Calculated properties

With DFT (r2SCAN), we obtain for SrFe2P2 (I4/mmm) a computed VBM–CBM gap of 0.00 eV. Experiment gives it a band gap of 0 eV (a metal, no gap).

Calculations on a (001)-oriented surface of La₅Ru₂Sn (I4/mcm) (half a plane of Sn termination above 2 La) with DFT (r2SCAN) yield an outward relaxation of surface Sn atoms relative to the slab center of -0.13 Å.